Computed values

optB86b-vdW run on Ni1 Pd4 Ru1 Si3 (space group Amm2) (remark: doubtful: it includes the strain energy of another functional's geometry) finished: formation enthalpy = -0.5 eV atom⁻¹
DFT (r2SCAN) run on As1 Ga6 P4 Sb1 (space group C222) finished: formation enthalpy = -0.4 eV atom⁻¹
hybrid DFT (HSE06) run on Be1 Cu2 I4 (space group I-42m) finished: formation enthalpy = -0.6 eV atom⁻¹
hybrid DFT (HSE06) run on BaPd5 (space group F-43m) (remark: doubtful: it includes the strain energy of another functional's geometry) finished: formation enthalpy = -0.3 eV atom⁻¹
DFT (r2SCAN) run on Au2 Ge7 La4 Ni6 Si1 (space group I-42m) finished: formation enthalpy = -0.7 eV atom⁻¹
DFT-PBEsol run on Ag1 Ga1 Pb2 S4 (space group Pmn21) finished: formation enthalpy = -0.4 eV atom⁻¹
DFT-PBEsol run on ordered LaP0.8Sb0.2 (space group C2/m) finished: formation enthalpy = -1.5 eV atom⁻¹
r²SCAN+rVV10 run on C2 Si1 Ta1 (space group R3m) finished: formation enthalpy = 0.3 eV atom⁻¹